DFT results

1. cubic scandium trialuminide (Pm-3m), Cu replacing Al at the coherent twin interface with (111) twin plane, mirror twin: r²SCAN (VASP) (remark: not checked against measurements; no larger than its uncertainty) change in the fault energy per 1% of sites (of the Al sites, estimated for a dilute random solution) 0.2 mJ/m²